DFT results

HSE06 ΔSCF on r2SCAN geometries run on β-Ga2O3, Ca-In pair (Ca_Ga–In_Ga), charge -1, on the Ga site with 6 O at 1.94 to 2.07 Å, atom: Ca with 6 O at 2.16 to 2.33 Å, part of the defect (remark: such values missed their lab check, which had only other elements) finished: Ca 2p core-level binding energy shift relative to substitutional Ca on the Ga site in charge state -1 = 0.04 eV